Computed values

With transition-state theory on rev-vdW-DF2 on r²SCAN+rVV10 geometries, we obtain for one triplet O2 molecule in non-crystalline GeO2 (remark: not checked against measurements; a learned potential made the glass; the search can miss sites where the gas takes an electron or reacts; uncertain by an order of magnitude or more; a real film may be far more permeable; in some cells the barrier is only a lower bound for its path) a dilute-gas permeability at 25 °C (log10 of the value in mol/(m s Pa), median of 5 cells) of -25.6, a dilute-gas permeability at 200 °C (log10 of the value in mol/(m s Pa), median of 5 cells) of -21.8 and a dilute-gas permeability at 400 °C (log10 of the value in mol/(m s Pa), median of 5 cells) of -19.7.
Calculations on one Ar atom in non-crystalline MgSiO3 (at one cell's bottleneck, in a ring of 5 Mg, 2 Si and 7 O atoms, centred 1.27 Å from the nearest atom of the undisturbed glass, closest contact Ar to O 2.48 Å) with transition-state theory on r²SCAN+rVV10 (remark: not checked against measurements; a learned potential made the glass; bonds of the glass change; uncertain by an order of magnitude or more; a real film may be far more permeable) yield a log10 of that cell's dilute-gas permeability in mol/(m s Pa) at 25 °C of -60.9, a log10 of that cell's dilute-gas permeability in mol/(m s Pa) at 200 °C of -43.7, a log10 of that cell's dilute-gas permeability in mol/(m s Pa) at 400 °C of -34.9 and a log10 of that cell's dilute-gas permeability in mol/(m s Pa) at 900 °C of -26.1.
With transition-state theory on r²SCAN+rVV10, we obtain for one CH4 molecule in amorphous GeSe2 (at one cell's bottleneck, centred 2.5 Å from the nearest atom of the undisturbed glass, closest contact H to Se 2.51 Å) (remark: not checked against measurements; a learned potential made the glass; uncertain by an order of magnitude or more; a real film may be far more permeable) a log10 of that cell's dilute-gas permeability in mol/(m s Pa) at 25 °C of -31.2, a log10 of that cell's dilute-gas permeability in mol/(m s Pa) at 200 °C of -25.2 and a log10 of that cell's dilute-gas permeability in mol/(m s Pa) at 400 °C of -22.1.
With transition-state theory on r²SCAN+rVV10, we obtain for one Ar atom in non-crystalline TiSi2O6 (remark: not checked against measurements; a learned potential made the glass; uncertain by an order of magnitude or more; a real film may be far more permeable) a dilute-gas permeability at 25 °C (log10 of the value in mol/(m s Pa), median of 5 cells) of -36.6, a dilute-gas permeability at 200 °C (log10 of the value in mol/(m s Pa), median of 5 cells) of -28.4, a dilute-gas permeability at 400 °C (log10 of the value in mol/(m s Pa), median of 5 cells) of -24.2 and a dilute-gas permeability at 900 °C (log10 of the value in mol/(m s Pa), median of 5 cells) of -19.9.
With transition-state theory on r²SCAN+rVV10, we obtain for one H2 molecule in amorphous Y2Si2O7 (at one cell's bottleneck, in a ring of 3 Y and 3 O atoms, centred 1.86 Å from the nearest atom of the undisturbed glass, closest contact H to O 1.86 Å) (remark: not checked against measurements; a learned potential made the glass; bonds of the glass change; a lower path may be missing; uncertain by an order of magnitude or more; a real film may be far more permeable) a log10 of that cell's dilute-gas permeability in mol/(m s Pa) at 25 °C of -40.5, a log10 of that cell's dilute-gas permeability in mol/(m s Pa) at 200 °C of -30.7, a log10 of that cell's dilute-gas permeability in mol/(m s Pa) at 400 °C of -25.7 and a log10 of that cell's dilute-gas permeability in mol/(m s Pa) at 900 °C of -20.6.